Q: What does MACE-MPA-0 (machine-learned potential) give for VPtPdCu (space group F-43m, no. 216)?
A: The volume is 14 Å³ per atom.